First-principles data

At the r²SCAN on HSE06 geometries level, a Ga antisite on the As site complexed with a Te dopant on an As site in zinc-blende GaAs (F4̄3m) (charge 0, spin 1/2, about Cs symmetry, nucleus: Te with 4 Ga at 2.67 to 2.77 Å, part of the defect, 3.94 Å from the atom with the most spin) (remark: the isotropic part lacks core polarization; in a test radical the isotropic part was over 25% off the all-electron value) shows an isotropic hyperfine constant a_iso of tellurium-125 of -190 MHz and an anisotropic ¹²⁵Te hyperfine constant b (A∥ = a + 2b) of -59.5 MHz.